First-principles data

* tin(II) selenide (I4/mmm): SCAN density of states within about 0.2 eV of the Fermi level 0.058 states/eV per atom
* Zn4AtI7 (Cm): r2SCAN+rVV10 energy of formation -0.82 eV/atom
* TiZr2C2 (Immm): MS1 density of states within about 0.2 eV of the Fermi level 0.494 states/eV per atom
* ordered ZnP0.5Sb1.5 (Cmc21): PET-OMAD-S (machine-learned potential) energy of formation 0.07 eV/atom
* LiCu3 (Pm-3m): WC bulk modulus 114 GPa
* Cr3Co (Pm-3n), +1.6% uniaxial strain along [001], other dimensions held: PET-OMat-S (machine-learned potential) energy relative to the unstrained cell 3.509 meV/atom, uniaxial stress, positive in tension 6.118 GPa
* Al2Te2S3 (C2/m): HSE06+D3 calculated smallest direct gap 1.462 eV
* Cu2MnSiS3Se (Cm), on the lattice of Cu2CdSiS3Se: PBEsol0 net moment 0.62 μB/atom
* Li2PbGeS3Se (Cmc21), Cm order with 39% unlike pairs: WC (remark: doubtful) mean electron mass 0.33 m_e
* BaLa2MnS5 (I4/mcm), spins ferromagnetic: r2SCAN meta-GGA calculated band gap 1.23 eV
* LiNi2IO6 (R3): HSE06 hybrid DFT energy of formation -1.15 eV/atom
* Hf5Ga2N3 (R-3m): PET-MAD-S 1.6 (machine-learned potential) energy of formation -1.35 eV/atom
* IrPtNi3Al5 (P4mm): DFT (PBEsol) volume 12.6 Å³/atom
* cesium hexafluoroiodate(V) (R-3): DFT (PBEsol) calculated band gap 4.07 eV
* Pd5Ag (C2/m), +2% biaxial strain in the (001) plane: r2SCAN-L density of states within about 0.2 eV of the Fermi level 1.710 states/eV per atom
* CsRbPtH4 (I-4m2), +2% uniaxial strain along [100]: r2SCAN0 calculated smallest direct gap 4.595 eV